Computed values

At the PBEsol level, trigonal CrRbSe2O8 (space group P-3, #147) (120° spiral spin structure) shows a mean nearest-neighbour distance of 1.803 angstrom.

According to PBEsol, Mo7RhNi2 (space group P3m1) (on the lattice of Ru7RhNi2) has a mean nearest-neighbour distance of 2.544 angstrom and an average nearest-neighbor distance at the 12-coordinate Mo site of 2.649 angstrom.

According to HSE06, tetragonal CuNa5O2Te (space group P4/mmm, #123) (applied [100]–[001] shear of +2.4%) has a mean nearest-neighbour distance of 2.272 angstrom, a shortest Na nearest-neighbour distance of 2.361 angstrom and a largest Na–ligand distance in the first coordination shell of 2.417 angstrom.

At the r2SCAN level, tetragonal Cs3O4F (space group I4/mmm, #139) (with the lattice vectors of Rb3O4F) shows a mean nearest-neighbour distance of 2.054 angstrom and an average distance from the Cs site to its first coordination shell of 2.934 angstrom.

At the r2SCAN level, CsRbK2Sr4Bi4 (space group I4mm) (+1.6% biaxial strain in the (001) plane, other dimensions held) shows a mean nearest-neighbour distance of 3.496 angstrom, a shortest K nearest-neighbour distance of 3.666 angstrom and a largest K–ligand distance in the first coordination shell of 3.666 angstrom.

According to r2SCAN, cubic ordered CuI0.75Cl0.25 (space group P-43m, #215) (ε_biax = -1.5% in the (001) plane, all other strains zero) has a mean nearest-neighbour distance of 2.437 angstrom, a shortest Cl nearest-neighbour distance of 2.357 angstrom and a largest Cl–ligand distance in the first coordination shell of 2.357 angstrom.

At the r2SCAN level, GeSnTe2 (space group P4/mmm) (+3% shear strain between [001] and [110]) shows a mean nearest-neighbour distance of 3.090 angstrom, a shortest Te nearest-neighbour distance of 3.090 angstrom and a largest Te–ligand distance in the first coordination shell of 3.091 angstrom.

At the PBEsol level, tetragonal MnSmGe (space group P4/nmm, #129) (with the lattice vectors of SmMnSi) shows a mean nearest-neighbour distance of 2.611 angstrom and an average nearest-neighbor distance at the 4-coordinate Ge site of 2.433 angstrom.

At the PBEsol level, orthorhombic Co2FeTi2 (space group Immm, #71) (ε = +2% along [001], all other strain components zero) shows a mean nearest-neighbour distance of 2.331 angstrom, a shortest Fe nearest-neighbour distance of 2.296 angstrom and a largest Fe–ligand distance in the first coordination shell of 2.296 angstrom.

At the r2SCAN level, cubic titanium monophosphide (space group Fm-3m, #225) (with the lattice vectors of ScP) shows a mean nearest-neighbour distance of 2.662 angstrom and an average nearest-neighbor distance at the 6-coordinate Ti site of 2.662 angstrom.

According to r2SCAN, mixed-valence perovskite AuCsBr3 (ε_biax = -2.4% in the (001) plane, all other strains zero) has a mean nearest-neighbour distance of 2.747 angstrom, a shortest Au nearest-neighbour distance of 2.462 angstrom and a largest Au–ligand distance in the first coordination shell of 2.485 angstrom.

According to r2SCAN, NbPt3 (space group Pm-3m) (+1.5% uniaxial strain along [001], other dimensions held) has a mean nearest-neighbour distance of 2.810 angstrom, a shortest Nb nearest-neighbour distance of 2.810 angstrom and a largest Nb–ligand distance in the first coordination shell of 2.831 angstrom.